Computed values

We ran r²SCAN+rVV10 on a single Co adatom on monolayer MoSe2 and found that its closest Se separation at the energetically most favourable adsorption site is 2.21 angstrom, its Δz from the clean surface's topmost atom, at the most stable binding site is 0.99 angstrom, its atoms-in-molecules (AIM) charge at the lowest-energy site is 0.39 e and its absolute Hirshfeld spin moment of the adatom at its most stable site is 1.28 μB.